Simulation summary

At the MACE-MPA-0 (machine-learned potential) level, PtAl2SnO6 [R3] shows a bulk elastic modulus of 161 GPa.
According to DFT (LDA), HfZrCuNiSn4 [Pmm2] has a DOS within ~0.2 eV of EF of 0.569 states/eV per atom.
According to rev-vdW-DF2, LuSe5 [Cmcm] (-1.5% biaxial strain in the (010) plane) has a DOS within ~0.4 eV of EF of 0.459 states/eV per atom, an elastic strain energy of 3.779 meV/atom and an average in-plane normal stress (+ tensile, − compressive) of -1.666 GPa.
According to rSCAN, CsRbAgSb [P21/m] (remark: doubtful: it includes the strain energy of another functional's geometry) has a formation energy from the elements of -0.46 eV/atom.